[r2SCAN] Ba1 In4 Ir1 [Cmcm, #63]: enthalpy of formation = -0.46 eV/atom
[r2SCAN] O6 Ru2 Sr1 [P-31m, #162]: average volume per atom = 13.8 Å^3/atom
[a study of an altermagnet's splitting in HSE06 (with r²SCAN's k-mesh correction)] Cl1 Co1 I1 [I212121, #24]: HSE06-calculated average altermagnetic (AM) splitting of opposite-spin bands = 0.055 eV
[r²SCAN+U] Cl6 Cr1 Mn2 [Pnnm, #58]: density ρ = 3.04 g/cm^3